Simulation summary

a (110)-oriented TaNb4CN4 surface (No. 107) (4.4 Å film) was studied in SevenNet-l3i5 (machine-learned potential), where its γ_surf equals 1.1 J/m². a (100)-oriented BaInAs surface (No. 62) (7.8 Å film) was studied in DFT (r2SCAN), where its average nearest-neighbor distance ⟨dNN⟩ equals 2.772 Å, its distance between the top and bottom atomic planes of the slab equals 6.183 Å and its shortest interatomic distance equals 2.535 Å. ZnAl4As4Se (No. 160) was studied in DFT (PBEsol), where its theoretical lowest direct band-gap energy E_dir equals 1.485 eV. Se substituting for O in delafossite AgAlO2 (R-3m) (1 in 26) was studied in DFT (r2SCAN), where its energy of substitution equals 5.3 eV.